the reaction Al(CH3)Cl* → Al(CH3)* + Cl* on Al/Ir-terminated IrAl(110) by r2SCAN+rVV10//rev-vdW-DF2 (remark: this method puts whole depositions too far uphill) => reaction energy for separately adsorbed reactants and products 0.02 eV